Calculated properties

Compound; Space group; Method; Result
C8H23AgN2O5; P-1, #2; r²SCAN+rVV10; "electron m* at 6° relative to the a axis 1.6 mₑ; electron effective mass m_e* (16° off the b-axis) 4.9 mₑ; out-of-plane (⊥ ab) electron effective mass m* 40 mₑ"
Mg3Ag3Zn2Ga; P-62m, #189; r²SCAN; "plasma energy 5.81 eV; rms electron group velocity at E_F 9.02 ×10⁵ m/s; resistivity–mean free path product (ρλ) 14.3 ×10⁻¹⁶ Ω m²; ħω_p,min 5.62 eV; ω_p,max 6.16 eV; ρλ product along the best axis 11.9 ×10⁻¹⁶ Ω m²"
CaAl3AmO7; P2_1, #4; r²SCAN shifted to the HSE06 gap; "n(589 nm) nearly ⊥ bc 1.71; n (λ = 589 nm, E at 4° to c) 1.72; b-axis refractive index at 589 nm 1.74"
FrKPo4; P4/mmm, #123; r²SCAN+rVV10; "unscreened free-electron (Drude) plasma energy 6.60 eV; minimum unscreened plasma energy over polarizations 0.41 eV; position of the lowest plasmon resonance 4.11 eV; width of the transparency window above the plasmon 0.41 eV; negative of the ratio of the real to the imaginary part of the permittivity at 633 nm 11; absorptance averaged over the solar spectrum in the opaque limit 31 %"
CaFe2Al; Pmma, #51; r²SCAN; "average volume of calcium atoms by Bader partitioning 14.3 Å3; average volume of iron atoms by Bader partitioning 17.4 Å3; average volume of aluminum atoms by Bader partitioning 24.2 Å3"
SrRuGe3; I4mm, #107; r²SCAN; "number of electrons in occupied 4d states per Ru atom 7.6; band center ε_4d − E_F of occupied Ru states -2.23 eV; number of electrons in occupied 4s states per Ge atom 1.5; band center ε_4s − E_F of occupied Ge states -8.27 eV; number of electrons in occupied 4p states per Ge atom 2.8; band center ε_4p − E_F of occupied Ge states -2.90 eV"
SmRh2; Fd-3m; r²SCAN; "d_NN(Rh–Rh) 2.67 Å; nearest-neighbour bond length d(Sm–Rh) 3.13 Å"
TaIrCu4; F-43m, #216; r²SCAN; atomic volume 12.6 A^3/atom